Simulation summary

## Heusler Cu2TiIn in Fm-3m, (221) face
DFT (r2SCAN) results
work function: 4.50 eV

## CsCdZn3Ga3Al2Te3Se9 in P1
derived from HSE06, and from the study of doping limits (r2SCAN+rVV10, against HSE06's band edges) results
span between the two doping limits: 0.58 eV

## GeSi7 in R-3m
DFT (r2SCAN) results
density: 2.74 g/cm³
energy above competing phases: 4 meV/atom
cohesive energy: 4.57 eV/atom

## Ra2MgO2F2 in I4/mmm
DFT (r2SCAN) results
volume: 17.3 Å³ per atom